formula; method; electron barrier from the first layer into the second [eV]; hole barrier from the first layer into the second [eV]; calculated first layer's gap [eV]; calculated second layer's gap [eV]
GaAs0.875P0.125/In0.125Ga0.875P on In0.375Ga0.625P(110); HSE06 with spin–orbit coupling; 0.131; 0.385; 1.49; 2.01